Pb6O [P-31c, trigonal] | PBE | density of states within about 0.4 eV of the Fermi energy: 0.467 states/eV per atom